DFT results

1. α-cristobalite SiO2(101) slab bearing 4.9 single silanols (≡Si-OH) per square nanometer of surface, band of the bend of OH bonded to Si and Sn (one mode per cell) at the reacting site before the step Sn-O-H* + HfCl4 → Sn-O-HfCl3* + HCl (earlier: SnCl4 binds at O-H and loses Cl as HCl, then H2O replaces the grafted group's Cl with OH, releasing HCl (three times)), simulation cell of 1.6 nm²: rev-vdW-DF2 (remark: not checked against measurements) IR intensity per cell from the dynamic dipole normal to the surface 19 km/mol